- perovskite (SrHfO₃)_8 containing 1 Sr-site Na and 1 O-site F, lowest arrangement found, stress-free, space group Pm, pseudocubic axes a ≤ b ≤ c: PBEsol on r²SCAN+rVV10 geometries (remark: not checked against measurements) mean Born dynamical charge of hafnium in the a direction 5.79 e, average Born dynamical charge of Hf along b 5.48 e, mean cc component of the Born effective charge tensor of Hf 5.72 e, mean Born dynamical charge of oxygen in the a direction -2.77 e, average Born dynamical charge of O along b -2.60 e, mean cc component of the Born effective charge tensor of O -2.76 e